Simulation summary

We ran PBEsol on r2SCAN+rVV10 geometries on Gd in place of Zr at the 180° domain wall on (010) in polar orthorhombic (Pca21) ZrO2 (with the tetragonal pattern kept and the polar layers in register, charge -1, defect at (0, 0, 0) of the non-polar parent's cell, one defect per 54 Å² of wall, wall moving with oxygen staying in its cation tetrahedron) (remark: not checked against measurements) and found that its ΔE‡ for motion of the undefected domain wall, same area of wall is 0.098 eV.
We ran DFT (PBEsol) on anatase TiO2 with 4 La for Ti and 2 O vacancies in 8 formula units (lowest arrangement found, stress-free) (remark: the same calculation in r2SCAN+rVV10 missed its lab check; the rutile cell is probably only metastable; the rutile cell is partly reconstructed; the anatase cell is probably only metastable; the anatase cell is partly reconstructed; these methods wrongly put other TiO2 phases below rutile) and found that its total energy with respect to the rutile phase is -245.4 meV per formula unit.
When the reaction O-[C4H12NSi]* + HfCl4 → O-HfCl3* + [C4H12NSi]Cl at a full inhibitor layer of bis(dimethylamino)dimethylsilane (bound by SiMe2(NMe2)2 + H* → SiC4H12N* + C2H7N; 1.8 per nm²) on amorphous Al2O3 surface with an OH density of 7.2 nm⁻² (cell footprint 1.11 nm², gas pressure set to 10 Pa) is calculated with transition-state theory on optB88-vdW//r2SCAN+rVV10 (remark: not checked against measurements; an unconfirmed saddle; one patch of a glass that a learned potential made; the slab has a lower form; with estimated vibrations), the log10 k_fwd (k_fwd in s⁻¹, adsorbed reactant) at 250 °C is -5.7.
When OsSi (Pm-3m) (0.2 at.% excess Os) is calculated with r2SCAN + dilute-defect thermodynamics (remark: this method missed its lab check on diffusion in compounds; uses lower magnetic states in which it wasn't relaxed), the effective activation energy for Os vacancy-mediated diffusion at 300 °C (formation + migration) is 6.53 eV, the effective activation energy for Si vacancy-mediated diffusion at 300 °C (formation + migration) is 2.03 eV, the Arrhenius activation energy of Os antisite-vacancy pair diffusion at 300 °C, including defect formation and migration is 4.25 eV, the Arrhenius activation energy of Si antisite-vacancy pair diffusion at 300 °C, including defect formation and migration is 9.18 eV and the E_a = E_f + E_m for diffusion by the Si interstitial mechanism at 300 °C, effective value is 7.71 eV.
We ran r2SCAN on r2SCAN+rVV10 geometries on a surface Ru atom (bonded to H, 6 Al and 4 Ru, and to P of the adsorbate; 0.1 Å above the adsorbate-free surface's top heavy atom; one of 2 alike) beside reacted PH3 (split into HP (on Ru) and 2 × H (on Ru)) on clean RuAl(110) surface (1.00 nm⁻² coverage) (remark: other products may be lower) and found that its net Bader charge of the ruthenium atom in the ground state is -1.40 e and its Bader charge of Ru with the core hole (hole charge included) is -1.34 e.
When an O atom (bonded to 1 In, 1 Ga and 1 Zn; 3.65 Å from the defect) at interstitial H (charge +1; as a hydroxyl; nearest metals Ga at 2.3 Å, Zn at 2.6 Å, In at 2.6 Å, Zn at 3.1 Å and Zn at 3.4 Å) in amorphous InGaZnO4 of low density (5.24 g/cm³) is calculated with r2SCAN meta-GGA (remark: not checked against measurements; a learned potential made the glass; without the cell's charged background, about 0.2 eV higher per unit of positive charge; with the core hole its sign may differ), the initial-state O 1s core-level shift (CLS) from the mean O binding energy in the defect-free film is 0.02 eV and the initial-state O 1s core-level binding energy shift relative to the same atom in the defect-free structure is 0.11 eV.
When the surface reaction CH2CNHCH2_ads → CH2CNHCH_ads + H_ads on CoSi(100), Co/Si termination is calculated with RPBE//rev-vdW-DF2 (remark: not checked against measurements), the reaction energy relative to isolated adsorbed species, without coadsorbate interactions is 0.15 eV.
We ran rev-vdW-DF2 on RuCl2(CO) on Cl-precovered Ru(0001) (5.9 Cl/nm²) (1.02 nm² of surface per periodic cell) (remark: an adsorbed state may be short-lived) and found that its q_Bader(ads) is -0.38 e, its ΔΦ_ads is 0.37 eV and its ω_max of the adsorbate (harmonic) is 1956 cm^-1.
When As on Ge's site at the 90° Shockley partial in Ge (Fd-3m) (Burgers vector 1/6⟨112⟩, line along ⟨110⟩, glide plane (111), core structure: glide set, with the double-period reconstruction, one defect per 16.1 Å of line) is calculated with r2SCAN meta-GGA (remark: this method missed its lab check in Si), the segregation energy to the dislocation with E_F at VBM + 0.02 eV, sign chosen so that positive means attraction is 0.22 eV and the segregation energy to the dislocation with E_F at VBM + 0.24 eV, sign chosen so that positive means attraction is 0.22 eV.
We ran HSE06 (partly with r2SCAN force constants) + T-matrix on the point defect Cd_{C} in 3C-carborundum (net charge: +1, number of unpaired electrons: 3) (remark: not checked against measurements; the defect's scattering is probably a little low; a weak resonance can come from the cell's size; leaves out scattering by the defect's spin or reorientation; from a small supercell, whose images affect the defect strongly) and found that its phonon frequency at the scattering resonance is 2.7 THz.
We ran binary-encounter-Bethe (BEB) theory on Hartree-Fock orbitals with an ωB97M-V threshold on gaseous InMe(hfac) (name: (hexafluoroacetylacetonato)(methyl)indium) (remark: not checked against measurements) and found that its maximum of the total ionization cross section σ_ion(E) for electron collisions is 21.3 Å² and its peak position of the electron-impact ionization cross section is 103 eV.
We ran r2SCAN with semicore states on a Ga atom (bonded to 4 O at 1.82 to 1.91 Å) (the higher in coupling of 2 such) in amorphous In-Ga-Zn oxide (In:Ga:Zn = 2:1:1) (defect-free, quenched sample 1) (remark: such values missed their lab check; a learned potential made the glass) and found that its quadrupole interaction constant C_Q of the ⁷¹Ga nucleus is 22.5 MHz.
We ran r2SCAN meta-GGA on polar orthorhombic ZrO2 (space group Pca2_1) with 6.25% of the cations replaced by Y and 6.25% by Nb (film orientation (001), biaxial strain 0%, one Zr28Y2Nb2O64 SQS, switching path: uniform, via Pbcm, oxygen through the cation planes) (remark: not checked against measurements) and found that its energy barrier to polarisation reversal, ΔE_b is 138.8 meV per formula unit, its E_reversed − E_initial (dopants fixed in place) is 0.6 meV per formula unit and its switched charge density along c divided by two (P_s) is 68.4 μC/cm².
We ran PBEsol ΔSCF on r2SCAN+rVV10 geometries on a surface Ga atom (bonded to 3 O, and to O of the adsorbate; 0.1 Å below the adsorbate-free surface's top heavy atom; Ga-O 1.76 to 1.87 Å, Ga-adsorbate O 1.92 Å) beside reacted acetic acid (split into C2H3O2 (on Ga) and H (on O)) on bare β-Ga2O3 (010) surface (0.73 nm⁻² coverage) (remark: its lab check passed, but had no case like this; the surface is metastable, as it has a lower form; its calibration, in a metal, may not carry over; other products may be lower) and found that its Ga 2p3/2 BE (vs. E_vac of the adsorbate-free surface, one-point calibration to experiment) is 1122.84 eV.
When wurtzite AlN with Li on 4.17% of the cation sites and P on 4.17% of the cation sites (stress-free, one quasi-random Al44Li2P2N48 cell) is calculated with DFT-LDA, the open-circuit longitudinal sound velocity along the c axis is 10.73 km s⁻¹.
When gaseous MoI is calculated with PBE0-D3(BJ), the r(Mo-I) between the central atom and the ligand is 2.633 Å, the q_IAO of the central Mo is 0.41 e and the Bader charge of the central Mo atom is 0.52 e.
We ran r2SCAN meta-GGA on a Ga atom (neighbours O at 1.83, 1.85 and 1.89 Å; H at 1.60 Å; nearest metal Ga at 3.17 Å; 1.6 Å from the defect) at an O vacancy holding one H (charge 0; as H on metal; the missing O was bonded to 1 In, 2 Ga and 1 Zn; nearest metals Ga at 1.7 Å, In at 1.8 Å, Ga at 2.1 Å, Zn at 2.6 Å and Zn at 3.6 Å) in In-Ga-Zn oxide (amorphous, 1:2:1 metal atomic ratio) (remark: not checked against measurements; a learned potential made the glass; this method's Ga and In couplings were 30 to 70% too small in two measured radicals; the isotropic part lacks core polarization; this form is never the stable one in HSE06) and found that its isotropic hyperfine parameter for ⁶⁹Ga is 483 MHz, its smallest-magnitude principal value of the ⁶⁹Ga hyperfine tensor is 457 MHz, its intermediate-magnitude principal value of the ⁶⁹Ga hyperfine tensor is 458 MHz and its largest-magnitude principal component of the gallium-69 hyperfine interaction is 534 MHz.
When a Zn atom (in CH3Zn; bonded to C, and to Co of the surface) of reacted ZnMe2 (split into CH3Zn (on Co) and CH3 (on Si)) on bare CoSi2(111), ending in a Si-Co-Si trilayer (coverage 0.91 per nm²) is calculated with RPBE ΔSCF on r2SCAN+rVV10 geometries (remark: not checked against measurements; other products may be lower), the core-level Zn 2p3/2 binding-energy shift (relative to Zn bonded to 2 C in gaseous ZnMe2, after adding the adsorbate-free surface's work function) is -2.27 eV.
When the point defect Re_{Zr} in monoclinic zirconium oxide (total spin moment of 0 μB in the -3 charge state and 1 μB in the -4 charge state, with a metastable structure in the -3 charge state) is calculated with HSE06 hybrid DFT (remark: one charge is never the lowest (negative U); a lower electronic state was found; the host also self-traps holes; such energies were too low in their lab check), the E_em for hole capture at q = -4 (vertical, if radiative) is 3.20 eV and the vertical photoionization energy for hole emission from charge state -3 is 5.14 eV.
When the V_N–O complex in hafnium mononitride (HfN) (Fm-3m, no. 225) (O coordinated by 6 Hf) is calculated with r2SCAN meta-GGA (remark: rough, from a coarse k-mesh), the relaxation volume is 0.3 Å^3.
We ran harmonic transition-state theory on RPBE//rev-vdW-DF2 on the reaction cyclo[CH2CH2CH2CH2CH2CH2CH2CH2]* → cyclo[CH2CH2CH2CH2CH2CH2CH2CH]* + H* on Al-terminated θ-CuAl2(001) and found that its log10 of the reverse rate constant in s⁻¹ at 300 °C, per site at unit coverages is 2.8 and its log10 of the reactive sticking probability at 300 °C is -19.7.
We ran DLPNO-CCSD(T)/CBS//B3LYP-D4 plus ωB97M-V/SMD solvation on the cleavage of the Si–C bond in SiF3-CH2SiH3 (model cluster for SiC or SiCO) by aqueous F⁻ (associative pathway, 3 additional explicit waters, etchant concentration 1 mol/L) (remark: this method missed its lab check) and found that its ΔG‡(25 °C, largest rise from reactants or any earlier minimum) is 131.0 kJ/mol and its base-10 logarithm of the per-bond Eyring rate in s⁻¹ at 25 °C and an etchant concentration of 1 mol L⁻¹ is -10.2.
We ran r2SCAN+rVV10 on a bilayer of α-In2Se3 (fourfold side up) on α-In2Se3 (fourfold side down) midway between AbBcA BaCcB and AbBcA CbAaC stacking (sites labeled bottom to top, uppercase for anions, carriers induced equally by top and bottom gates, Fermi-Dirac occupations at 300 K, frozen geometry) (remark: not checked against measurements) and found that its electronic free energy relative to AbBcA BaCcB stacking with 3×10¹³ electrons per cm² is 21.61 meV per unit cell.
We ran scalar-relativistic LDA on an isolated pair of neutral Ca and Fe atoms (lowest electronic state found, head-on collision, by centre-of-mass energy) (remark: not checked against measurements) and found that its minimum internuclear distance at a collision energy of 1 eV is 1.535 Å, its minimum internuclear distance at a collision energy of 3 eV is 1.449 Å, its minimum internuclear distance at a collision energy of 10 eV is 1.295 Å, its minimum internuclear distance at a collision energy of 30 eV is 1.114 Å, its minimum internuclear distance at a collision energy of 100 eV is 0.884 Å and its minimum internuclear distance at a collision energy of 300 eV is 0.689 Å.
We ran ωB97M-V/SMD//B3LYP-D4 on the second transition state in the aqueous cleavage of the Si-O bond of Si(OSiH3)2(CH3)-OSiH3 (a cluster model of a low-k organosilicate) by F⁻ with NH4⁺ (3 further explicit waters, etchant at 1 mol/L, its parts already together, associative path; at this point: Si-O breaks) and found that its Wiberg bond order between the central Si and the leaving O is 0.16, its intrinsic atomic orbital partial charge on the central silicon atom is 1.84 e and its IAO charge on the leaving O is -1.02 e.
We ran rev-vdW-DF2 on SiHN(CH3)2(ads) → N(CH3)2(ads) + SiH(ads) on IrSi(011) with Si termination, axes b < a < c and found that its length of the breaking N-Si bond in the transition state is 2.64 Å, its ν‡ (magnitude of the imaginary frequency, fixed slab) is 142 cm^-1, its net atomic Bader charges summed over the adsorbate in the transition state is 0.25 e and its ZPE correction to E_a,fwd is -0.06 eV.
When the etch step (*Ge)(*Si)SiH2 + H(g) → (*Ge)SiH3 + *Si• (H• breaking the Si-Si back bond; once the site has reacted with 1 H2) on H/Si0.5Ge0.5(100)-(2×1) at a coverage of one H on each dimer atom (at a site with one Si that starts bonded to H at 1.49, H at 1.49, Si at 2.35 and Ge at 2.39 Å, whose 2.35 Å bond breaks, 1.22 nm² cell) is calculated with r2SCAN+rVV10 (remark: one random arrangement of the alloy), the new Si-H bond length in the product is 1.49 Å.
We ran binary-encounter-Bethe (BEB) theory on Hartree-Fock orbitals with an ωB97M-V threshold on gaseous WOCl3 (name: trichlorooxotungsten) (remark: not checked against measurements; Hartree-Fock's electronic state may differ from DFT's) and found that its total electron-impact ionization cross section at 70 eV is 13.5 Å², its total electron-impact ionization cross section at 100 eV is 13.3 Å², its total electron-impact ionization cross section at 200 eV is 10.7 Å², its total electron-impact ionization cross section at 500 eV is 6.36 Å² and its total electron-impact ionization cross section at 1000 eV is 3.87 Å².
When Si2H6* → SiH3SiH2* + H* on Mo(110) precovered with 2.9 (CH3)3CN/nm² (1.75 nm² of surface per periodic cell) is calculated with RPBE//rev-vdW-DF2 (remark: an adsorbed state may be short-lived; the saddle is mainly another motion than the bond's breaking), the reverse activation energy relative to the separately adsorbed products is 2.55 eV.
We ran RPBE on a regular Si-O bond near the interface of SiO2 on Si(001) (0.7 Å into the amorphous SiO2 from interface 1, total charge 0, reaction: among the atoms of Si-O + H2, a step that breaks H-H and forms Si-H and O-H) (remark: one path at one site in one model; a more direct path may be much lower; not checked against measurements) and found that its ΔE_TS vs. neutral site + H2(g) is 2.74 eV.
When a 4-layer stack of MoSe2 in AbA CaC AbA BaB stacking (sites lettered from the bottom, anions in capitals) is calculated with HSE06 on r2SCAN+rVV10 geometries (remark: not checked against measurements), the mean on-site electrostatic potential of layer 2 with respect to that of layer 1 (layers labeled from the bottom) is 52.5 mV, the mean on-site electrostatic potential of layer 3 with respect to that of layer 2 (layers labeled from the bottom) is -45.9 mV and the mean on-site electrostatic potential of layer 4 with respect to that of layer 3 (layers labeled from the bottom) is -8.7 mV.
When the reaction MoOF4 → MoOF3* + F* at a full inhibitor layer of acetylacetone (enol) (bound by Hacac → C5H7O2* + ½ H2; 3.4 per nm²), less one molecule per cell, on clean TiN(100) surface (cell footprint 1.78 nm²) is calculated with r2SCAN+rVV10, the length of the reacting Mo–F bond in the transition-state structure is 2.52 Å, the length of the reacting Mo–Ti bond in the transition-state structure is 2.73 Å and the length of the reacting F–Ti bond in the transition-state structure is 2.00 Å.